Task: estimate the r²SCAN on r²SCAN+rVV10 geometries result for a Si atom (bonded to H and 3 N) of intact adsorbed SiH(NMe2)3 on (-111)-oriented monoclinic HfO2 after surface hydroxylation (2.3 × 10¹⁴ terminal and 2.3 × 10¹⁴ bridging OH groups/cm²) (coverage 0.76 per nm²).
Answer: ground-state partial charge on Si from Bader analysis 2.96 e, Bader charge on core-ionised Si, counting the hole's positive charge 2.70 e and increase in the adsorbate's Bader electron population with the core hole (an overestimate of the charge transfer) 0.12